Calculated properties

clean C54-TiSi2(001) relative to a-HfO2 with a surface coverage of 6.7 OH nm⁻², initial uptake of MoO2Cl2 after the inhibitor (dimethylamino)trimethylsilane (100 Pa; a layer with a one-molecule gap in each cell wherever it stays), precursor at 10 Pa / transition-state theory on rev-vdW-DF2//r²SCAN+rVV10 (no better than guessing on published processes) (remark: this method missed its lab check on sticking probabilities; first steps on ideal surfaces, not a film's selectivity; one patch of a glass that a learned potential made; the slab has a lower form; this approach missed its lab check on selectivity) / orders of magnitude in uptake-rate ratio, TiSi2(001) over HfO2, at 250 °C: 0.6